First-principles data

Formula & Space group & Theory & Number of electrons in occupied 4p states per Ge atom & Occupied Ge 4p band centre relative to EF [eV] \\
\hline
Y2Ir3Ge4 & Cmce & DFT-r2SCAN & 2.8 & -3.88 \\